Calculations on a palladium interstitial in alpha-quartz GeO2 in P3_121 with G₀W₀@r²SCAN + r²SCAN relaxation energies (remark: a lower state may be missing; less sure for a partly filled d or f shell; the host's gap may be too narrow; not converged with the cell's size; not checked against measurements) yield a transition level above valence band (+1/0) of 4.62 eV.